DFT results

## ScAsSe$_{2}$Te, two-dimensional (2D) nanosheet, at the lattice parameters of ScSbSe$_{2}$Te
AM05 results
remark: doubtful
conduction band minimum below the vacuum level: 4.6 eV

## AlGaSc$_{2}$O$_{6}$ (R3, #146), +1.5% [0001]/[1$\bar{1}$00] shear strain
MACE-MPA-0 (machine-learned potential) results
E(ε) − E(0): 0.640 meV/atom
tangential stress: 1.280 GPa

## ZrTe (F-43m)
MACE-MPA-0 (machine-learned potential) results
energy relative to the Pnma phase: 828.9 meV/atom

## Ti$_{2}$Pb$_{2}$P$_{3}$Cl$_{3}$ (P$\bar{6}$m2, #187)
PET-MAD-S 1.6 (machine-learned potential) results
average volume per atom: 21 Å3/atom